First-principles data

β-Ga2O3 (C2/m), Cr on Ga's site, charge +1, spin 1, on the Ga site with 6 O at a mean 2.00 Å, about Cs symmetry, nucleus: Ga with 4 O at 1.82 to 1.89 Å, 3.32 Å from the atom with the most spin, mean of 2 alike
functional: PBEsol on HSE06 geometries
CQ(⁶⁹Ga): 22.6 MHz
net spin within the atom's Voronoi cell: 0.005 electrons

Li_W in a-W2N, mean across local environments, one per site
functional: PBEsol on r2SCAN geometries
remark: not checked against measurements; a learned potential made the glass; sites were chosen for an easy hop of the host's atom
migration energy for exchange with a neighbouring W vacancy: 0.36 eV

amorphous indium gallium zinc oxide with an atomic ratio of In:Ga:Zn = 5:1:6, O atom (bonded to 1 In, 1 Ga and 1 Zn; 2.86 Å from the defect) at an O vacancy holding one H (charge +1; as H on metal; the missing O was bonded to 1 In, 1 Ga and 1 Zn; nearest metals Ga at 1.8 Å, Zn at 2.0 Å, In at 2.5 Å, Zn at 3.3 Å and In at 3.8 Å)
functional: r2SCAN
remark: such values missed their lab check; a learned potential made the glass
¹⁷O NMR quadrupolar coupling parameter C_Q: -4.27 MHz
ηQ: 0.81

gaseous SnMe2I⁻, singlet, anion of: iododimethyltin
functional: ωB97X-D3(BJ)
center–ligand internuclear distance R(Sn–C): 2.212 Å
distance between the tin and iodine atoms: 2.854 Å
carbon–tin–carbon angle: 93 deg
C-Sn-I bond angle: 93 deg

Nb(110) slab with a single Ga-for-Nb substitution at 4.6 Å depth
functional: r2SCAN+rVV10 on rescaled rev-vdW-DF2 geometries
remark: the same calculation in rev-vdW-DF2 missed its lab check on pure metals
ΔE_sub (Ga from GaH3(g) − 3/2 H2(g), Nb to Nb(s)): -2.45 eV

amorphous SiO2 with a surface concentration of 1.4 free –OH sites/nm², etch step (*O)3SiF + H2O(g) → (*O)2SiF(OH) + *OH (H2O breaking the Si-O back bond), 1.45 nm² slab cell, reaction at the Si with starting bonds of 1.58 Å to F and 1.62, 1.64 and 1.66 Å to O, of which the 1.66 Å one is cleaved
functional: transition-state theory on rev-vdW-DF2//r2SCAN+rVV10
remark: r2SCAN+rVV10 missed its lab check on barriers; a higher saddle may lie on the way; one patch of a glass that a learned potential made; one site of one small amorphous model; the surface is metastable, as it has a lower form
log₁₀ of the barrier-crossing rate (s⁻¹ per free site) from the gas phase at 250 °C and 1 Torr: 1.3
log₁₀ of the barrier-crossing rate (s⁻¹ per free site) from the gas phase at 600 °C and 1 Torr: 1.6
base-10 logarithm of the first-order rate constant in s⁻¹ for reaction of the adsorbed reactant at 25 °C: 0.7
base-10 logarithm of the first-order rate constant in s⁻¹ for reaction of the adsorbed reactant at 250 °C: 5.5
base-10 logarithm of the first-order rate constant in s⁻¹ for reaction of the adsorbed reactant at 600 °C: 7.9

interstitial H2 in a-InGaZnO4 (cooling rate 3 K/ps), averaged over sites lining the voids
functional: DD-PBE0
remark: a learned potential made the glass; not checked against measurements
lowest single-hop Ea (H2 → metal–H + OH, q = 0): 0.62 eV
lowest single-jump migration energy Em of H2 (charge 0): 0.81 eV

β-silicon nitride, Au_i, charge -1, atom: N with 3 Si at 1.72 to 1.77 Å, 4.4 Å from the defect
functional: HSE06 ΔSCF on r2SCAN geometries
remark: such values missed their lab check
N 1s BE shift referenced to the same crystallographic site in the pristine host: -0.58 eV
N 1s core-level binding energy shift relative to the average over N sites in the perfect crystal: -0.88 eV

clean anatase TiO2(101) surface, C atom (in C3H9Si; bonded to 3 H and Si; one of 3 alike) of reacted SiMe3Cl (split into C3H9Si (on O) and Cl (on Ti)), adsorbed at an areal density of 0.86/nm²
functional: PBEsol ΔSCF on r2SCAN+rVV10 geometries
remark: not checked against measurements; other products may be lower
C 1s BE shift referenced to C attached to 3 H and one Si in chlorotrimethylsilane vapor: -0.87 eV

an extra Ru atom in hydrogenated amorphous silicon, with 10% H, mean over cells' lowest sites
functional: HSE06 on r2SCAN geometries
remark: not checked against measurements; a learned potential made the glass; an electronic state is unsure
(0/-1) acceptor level above the valence band: 0.93 eV

AlMeCl2 adsorbed on bare monoclinic ZrO2(-111), intact molecule, surface coverage 0.75 nm^-2
functional: rev-vdW-DF2//r2SCAN+rVV10
remark: not checked against measurements; counts from the monomer, though the vapour can be largely dimers
ΔE_ads (negative means binding): -2.94 eV

amorphous indium gallium zinc oxide with an atomic ratio of In:Ga:Zn = 3:1:1, O atom (bonded to 2 In and 1 Ga at 1.84 to 2.10 Å), non-defective cell, melt-quench realization 1
functional: r2SCAN
remark: such values missed their lab check; a learned potential made the glass
¹⁷O NMR quadrupolar coupling parameter C_Q: 5.51 MHz
ηQ: 0.38

wurtzite CoO(0001) with 5.7 bridging OH per nm² (a model of cobalt's native oxide), carrying the product of MoCl5 → MoCl4* + Cl*, reaction MoCl4* + H2 → MoHCl3* + HCl, supercell area of 1.40 nm²
functional: r2SCAN+rVV10
remark: not checked against measurements; other bonds change too; the precursor's own reaction is doubtful
energy change of reaction from isolated reactants to adsorbed products: 0.45 eV
overall energy change of reaction from isolated reactants to isolated products: 1.30 eV
desorption energy of the gaseous by-product: 0.86 eV

amorphous In-Ga oxide (In:Ga = 3:1), O atom (bonded to 2 In and 1 Ga at 1.94 to 2.14 Å), defect-free, quenched sample 1
functional: HSE06 on r2SCAN geometries
remark: such values missed their lab check; a learned potential made the glass
¹⁷O NMR quadrupolar coupling parameter C_Q: 3.19 MHz

elementary step N2H4* → NH2NH* + H* on (CH3)3CN-covered Mo(110) with 1.7 preadsorbed (CH3)3CN per nm², A = 1.75 nm²
functional: optB88-vdW//rev-vdW-DF2
remark: not checked against measurements
ΔrE for separately adsorbed species: -1.34 eV

iridium (Fm-3m), Hf_Ir at the unstable stacking fault along the 1/6[11-2] slip path on (111)
functional: r2SCAN
Bader charge of Hf at the site nearest the fault plane: 1.86 e
nearest-neighbor distance of Hf on the site nearest the fault plane: 2.697 Å
net atomic charge of Hf from Bader analysis, far from the fault: 1.84 e
shortest bond length of Hf in the bulk-like region away from the fault: 2.733 Å
ΔV_rel at a site remote from the fault plane: 4.6 Å3

loss of one H atom from adsorbed CH3C(CH2)C(CH2)CH2 to the surface, forming CH2C(CH2)C(CH2)CH2* and H*, on Al-terminated RuAl(100)
functional: optB88-vdW//rev-vdW-DF2
remark: the same calculation in rev-vdW-DF2 missed its lab check; the barrier may be too low, as DFT didn't follow the whole path
energy barrier for the surface reaction from the adsorbed initial state: 0.94 eV

aqueous cleavage of the Si-As bond of Si(OH)3-AsH2 (a cluster model of arsenic-doped silicon) by HF2⁻, explicit solvation by 3 further H2O, 1 mol dm⁻³ etchant, by an associative mechanism
functional: ωB97M-V/C-PCM//B3LYP-D4
remark: this method missed its lab check; in ωB97M-V/SMD it lies below a neighboring minimum, so is no barrier from that side
ΔG_TS2 relative to the free reactants (Si-As breaking, T = 25 °C): 25.3 kJ mol⁻¹
ΔG(separated reactants → H-transfer TS3) at 25 °C: 3.5 kJ mol⁻¹

B2Co2Y (I4/mmm)
functional: LAK
remark: not checked against measurements
(ρ₀λ)_a, constant mean free path: 17.6 ×10⁻¹⁶ Ω m²
ρ₀λ product along c (constant mean free path approximation): 10.2 ×10⁻¹⁶ Ω m²
ρλ averaged over directions at constant λ: 14.2 ×10⁻¹⁶ Ω m²

CH3C(CH3)CH3(ads) → CH3C(CH2)CH3(ads) + H(ads) on TiN(100) with mixed N/Ti termination
functional: rev-vdW-DF2
remark: not checked against measurements
ΔrE for separately adsorbed species: 0.58 eV

In2O3 with an amorphous structure, nearest metal to an H on metal at an O vacancy holding two H (charge +2)
functional: r2SCAN ΔSCF
remark: not checked against measurements; a learned potential made the glass; without the cell's charged background, about 0.2 eV higher per unit of positive charge
mean shift in In 3d core-electron binding energy (ΔCEBE) across 4 sites where the atom is indium, measured from that element's average in the defect-free film: 0.29 eV
In 3d binding energy minus its mean value in the defect-free film (minimum over 4 In sites): 0.06 eV
highest indium 3d binding-energy shift among the 4 sites occupied by indium, with that element's mean in the defect-free film taken as zero: 0.45 eV

Hf2Pd (I4/mmm), at the r2SCAN equilibrium geometry
functional: r2SCAN
(ρ₀λ)_a, constant mean free path: 12.0 ×10⁻¹⁶ Ω m²
ρ₀λ product along c (constant mean free path approximation): 12.3 ×10⁻¹⁶ Ω m²
constant-mean-free-path ρλ (harmonic mean over the three principal axes): 12.1 ×10⁻¹⁶ Ω m²

tBuOH adsorbed on bare monoclinic HfO2(-111), intact molecule, surface coverage 0.76 nm^-2
functional: rev-vdW-DF2//r2SCAN+rVV10
remark: at best metastable, as a reacted form is lower in r2SCAN+rVV10
ΔE_ads (negative means binding): -1.48 eV

α-gallium nitride, nearest-neighbor In_Ga–H_i pair, charge state -1, Cs symmetry
functional: PBEsol at r2SCAN's lattice
average distance between the defect H and its 2 neighbouring Ga atoms in a supercell of 72 lattice sites sampled at a single k-point: 1.854 Å

molybdenum phosphide (P-6m2), suspended 0.81 nm diameter [10-10]-oriented nanowire, longitudinal transport at 300 K, one 20-atom Mo10P10 unit per period
functional: RPBE on rescaled r2SCAN geometries
remark: not checked against measurements; partly reconstructed from the ideal cut
ballistic conductance G with a rigid -0.2 eV shift of the Fermi level: 2.10 G₀
ballistic conductance G with a rigid -0.1 eV shift of the Fermi level: 1.44 G₀
ballistic conductance G with a rigid +0.1 eV shift of the Fermi level: 0.969 G₀
ballistic conductance G with a rigid +0.2 eV shift of the Fermi level: 1.56 G₀

a single Ru adatom on one layer of pseudomorphic Ni on Cu(111)
functional: r2SCAN+rVV10
remark: this method missed its lab check on metal adatoms; the added element's arrangement is assumed
ΔE_ads from the free atom (negative = exothermic): -4.789 eV

tantalum (Im-3m), suspended (100)-oriented film, 1.82 nm in thickness,, 11-atomic-layer-thick film
functional: r2SCAN
density of states at the Fermi level: 1.11 states/(eV atom)

molybdenum disilicide, (2 2 -1) face, C11b structure, unreconstructed, vicinal to (110), third lowest-energy edge termination in PBEsol at midway chemical potentials, whose least coordinated atom is Mo with 5 neighbours, with 1 fewer Si atom per period than the crystal and its terraces would have
functional: r2SCAN+rVV10 on rescaled PBEsol geometries
remark: not checked against measurements; run without spin, though a magnetic state lies lower
vacuum work function: 3.9 eV

Mg_In-H complex near the amorphous Al2O3/bixbyite In2O3(001) interface, 3.8 Å past interface 1 into the bixbyite In2O3
functional: r2SCAN
remark: one site in one model; one charge is only metastable; the passivant doesn't stay bonded at the defect; the same calculation in HSE06 missed its lab check
+2/0 transition level above the VBM of bixbyite In2O3: -0.14 eV

O vacancy plus added H and F near the interface between amorphous Al2O3 and the amorphous InGaZnO4 beneath it, 0.2 Å from interface 1 on the amorphous InGaZnO4 side
functional: HISS
remark: one site in one model; a lower structure may be missing; not checked against measurements
defect passivation energy versus isolated H2 and F2 molecules, negative if exothermic, EF at mid-gap of amorphous InGaZnO4: -5.10 eV
passivation reaction energy (negative if exothermic) from HF (Fermi level at mid-gap of amorphous InGaZnO4): -2.06 eV

gas-phase reaction SeCl(OtBu) → SeCl + OtBu
functional: ωB97M(2)//PBE0-D3(BJ)
remark: not checked against measurements
BDE_298: 244.8 kJ mol⁻¹

bimolecular gas-phase insertion step SiCl2 + IrCl(CO)3 → Ir(SiCl3)(CO)3
functional: ωB97X-D3(BJ)
partial charge on the product's iridium atom (Hirshfeld scheme): -0.09 e
partial charge on the product's silicon atom (Hirshfeld scheme): 0.21 e